Computed values

r2SCAN run on RuSiTa (#46), neutral Ta vacancy defect (v_Ta), site 4b at 0.25 0.22 0.36, Ta-rich finished: formation energy before geometry optimization = 1.99 eV, change in total magnetic moment = 0.0 Bohr magnetons
DD-RSH-CAM run on CdMg2O3 (#164), Al on the Mg site (Al_Mg) (remark: further charges may be stable) finished: E(+1/0) - E_VBM = 4.97 eV, E_CBM - E(+1/0) = 0.03 eV
r2SCAN with HSE06 band edges run on YBi(PO4)2 (I-4m2), interstitial H finished: E(+1/-1) - E_VBM = 3.88 eV, E_CBM - E(+1/-1) = 2.36 eV
DD-RSH-CAM run on La4O12Zr3 (#1), Zr self-interstitial (Zr_i) finished: E(+4/+3) - E_VBM = 4.51 eV, E_CBM - E(+4/+3) = 2.06 eV, E(+3/+2) - E_VBM = 4.86 eV, E_CBM - E(+3/+2) = 1.70 eV, E(+2/+1) - E_VBM = 4.95 eV, E_CBM - E(+2/+1) = 1.62 eV
r2SCAN run on monoclinic ZrO2 (P21/c), Ca on Zr's site next to Ti on Zr's site (remark: the host may rearrange around Ca_Zr–Ti_Zr(+1); a lower state of Ca_Zr–Ti_Zr(+1) may be missing; the host may rearrange around Ca_Zr–Ti_Zr(0)) finished: E(+1/0) - E_VBM = 0.14 eV
r2SCAN run on CrGe2La6S14 (#1), (001)-oriented surface, S-terminated, with S and La beneath, from the bulk band edges finished: ionization potential (IP) = 4.6 eV
HSE06 run on PdS6Ta2 (#12), P on the S site (P_S), site 4i at 0.01 0 0.24 finished: E(0/-1) - E_VBM = 0.01 eV, E_CBM - E(0/-1) = 0.29 eV
r2SCAN run on baddeleyite-type HfO2, complex of Sc on the Hf site and Si on the Hf site (Sc_Hf–Si_Hf) (remark: some electrons of Sc_Hf–Si_Hf(-3) may be the host's own; some electrons of Si_Hf(-2) may be the host's own) finished: pairing energy (energy cost of separating the pair) for (Sc_Hf-Si_Hf)^-3 from Sc_Hf^-1 + Si_Hf^-2 = -0.14 eV